Within r2SCAN, rhombohedral PdAuH in R3m is found to have a mean atomic volume of 12 Å³ per atom.
Within r2SCAN, monoclinic Sc5NbN6 in C2/m is found to have an elastic shear modulus of 178 GPa and an elastic modulus of 426 GPa.
Within r2SCAN+rVV10, ZnAl6Si2 in C2/m is found to have a ΔHf of 0.1 eV atom⁻¹.
the (120) tetragonal (NH4)4NbW4O15 surface in P-4 was studied in r2SCAN, where its γ_surf equals 0.8 J/m^2.
Within r2SCAN, monoclinic HfZr2Ta2O11 in C2 is found to have a magnetic moment of 0.0 Bohr magnetons per atom.
Within AMSET (r2SCAN's bands fitted to HSE06's, without spin-orbit coupling), trigonal Zn4SiO6 in P3 (temperature: 300, bands: hse06, carriers: electrons, doping: 19) is found to have a μn at room temperature from AMSET of 60 cm²/(V s), an AMSET-calculated n-type mobility at room temperature along the axis with the second-highest mobility of 60 cm²/(V s), a fraction of electron scattering due to polar phonons in the pure crystal at room temperature of 87 %, a Fröhlich scattering rate for electrons in the pristine material at room temperature of 71.6 per ps, an electron drift mobility μ computed using AMSET at a carrier density of 10¹⁹ cm⁻³ and 300 K of 73 cm²/(V s) and an electrical conductivity at an electron concentration of 10¹⁹ cm⁻³ and 300 K (AMSET) of 117 S/cm.
the (011) orthorhombic CdZn3Sb2Te3 surface in P222_1 was studied in r2SCAN+rVV10 (remark: may be polar), where its γ_surf equals 0.5 J/m^2.
Within r2SCAN, intrinsic part, bands filled at 300 K, tetragonal Ta13Nb2 in P4_2/mnm is found to have a spin Hall conductivity σSH from the r2SCAN meta-GGA of -138 ħ/e S/cm and a SHC for spin along the spin-current direction (r2SCAN) of 214 ħ/e S/cm.
Within r2SCAN, NaSbSe2 in C2/c is found to have an elastic shear modulus of 14 GPa and an elastic modulus of 36 GPa.
Li3Rh in P63/mmc was studied in r2SCAN, where its ΔHf equals 0.1 eV atom⁻¹.
Within HSE06, hexagonal Mg2BN2Cl in P-6m2 (temperature: 300) is found to have a c-axis lattice thermal conductivity at room temperature from the Boltzmann transport equation with HSE06 of 5.47 W m-1 K-1.
Within r2SCAN+U, tetragonal TaV3O4(PO4)4 in P4 (temperature: 300) is found to have a lattice thermal conductivity along the most conductive direction at room temperature (BTE, r2SCAN+U) of 7.63 W m-1 K-1, an average lattice thermal conductivity of the isotopically pure crystal at room temperature (BTE, r2SCAN+U) of 6.21 W m-1 K-1, a Γ_4ph/Γ_total of heat-carrying phonons at room temperature (r2SCAN+U, BTE) of 6.9 %, a MFP above which phonons contribute half of κL at room temperature from the Boltzmann transport equation with r²SCAN+U of 50.4 nm, a r2SCAN+U phonon thermal conductivity in the a direction at room temperature from Boltzmann transport theory of 7.63 W m-1 K-1 and a b-axis lattice thermal conductivity κl at room temperature from Boltzmann transport theory at the r²SCAN+U level of 7.63 W m-1 K-1.